First-principles data

formula & method & remark & reaction energy for separately adsorbed reactants and products [eV] \\
\hline
the reaction CH3I* → CH3* + I* on Al/Co-terminated CoAl(110) & rev-vdW-DF2 & not checked against measurements & -1.65 \\